First-principles data

When the reaction Mo(PhEt)2* → Mo(cyclo[C(CHCH3)CHCHCHCHCH])(PhEt)* + H* on Mo(110) precovered with 9.1 NH per nm² (1.75 nm² cell, PhEt: ethylbenzene) is calculated with RPBE//rev-vdW-DF2 (remark: the layer rearranges into a higher form than its reference, and a lower one may exist; it binds differently on the clean surface), the TS energy shift, covered minus clean surface, gas-referenced is 2.06 eV.